Q: What does DFT-r2SCAN give for rhombohedral Ca₂BiInO₆ (#148)?
A: The absolute value of eQV_zz/h at the bismuth nucleus is 52.8 MHz, the Bi NQR frequency ν_NQR (highest line) is 8.80 MHz, the V_zz(In) is 4.64 ×10²¹ V/m², the η_Q(In) is 0.00, the absolute value of eQV_zz/h at the indium nucleus is 86.6 MHz and the In NQR frequency ν_NQR (highest line) is 14.4 MHz.

Task: estimate the DFT-r2SCAN result for orthorhombic NbNiSb (#62).
Answer: absolute value of eQV_zz/h at the nickel nucleus 5.70 MHz, Ni NQR frequency ν_NQR (highest line) 2.98 MHz, V_zz(Sb) 6.76 ×10²¹ V/m², η_Q(Sb) 0.01, absolute value of eQV_zz/h at the antimony nucleus 88.7 MHz and Sb NQR frequency ν_NQR (highest line) 26.6 MHz

Task: estimate the DFT-r2SCAN result for orthorhombic Zr₂Co₂Sn (#65).
Answer: absolute value of eQV_zz/h at the cobalt nucleus 43.9 MHz, Co NQR frequency ν_NQR (highest line) 8.56 MHz, V_zz(Sn) 15.7 ×10²¹ V/m² and η_Q(Sn) 0.92

Task: estimate the DFT-r2SCAN result for orthorhombic Ti₃Nb₂MoB₄ (#38).
Answer: absolute value of eQV_zz/h at the molybdenum nucleus 1.70 MHz and Mo NQR frequency ν_NQR (highest line) 0.462 MHz

Task: estimate the r2SCAN+rVV10 result for triclinic C₃₁H₄₁ClCuN₅O (#1).
Answer: absolute value of eQV_zz/h at the oxygen nucleus 9.19 MHz, O NQR frequency ν_NQR (highest line) 2.73 MHz, V_zz(Cl) 8.05 ×10²¹ V/m², η_Q(Cl) 0.34, absolute value of eQV_zz/h at the chlorine nucleus 15.9 MHz and Cl NQR frequency ν_NQR (highest line) 8.10 MHz

Q: What does DFT-r2SCAN give for hexagonal Ni₂HfSn (#194)?
A: The absolute value of eQV_zz/h at the hafnium nucleus is 1070 MHz, the Hf NQR frequency ν_NQR (highest line) is 229 MHz, the V_zz(Sn) is 18.6 ×10²¹ V/m² and the η_Q(Sn) is 0.00.

Q: What does DFT-r2SCAN give for orthorhombic Ce₂HfNbN₅ (#36)?
A: The absolute value of eQV_zz/h at the niobium nucleus is 44.6 MHz and the Nb NQR frequency ν_NQR (highest line) is 7.30 MHz.

Q: What does DFT-r2SCAN give for tetragonal GaHfS (#129)?
A: The absolute value of eQV_zz/h at the hafnium nucleus is 428 MHz, the Hf NQR frequency ν_NQR (highest line) is 91.8 MHz, the V_zz(S) is -2.63 ×10²¹ V/m², the η_Q(S) is 0.00, the absolute value of eQV_zz/h at the sulfur nucleus is 4.42 MHz and the S NQR frequency ν_NQR (highest line) is 2.21 MHz.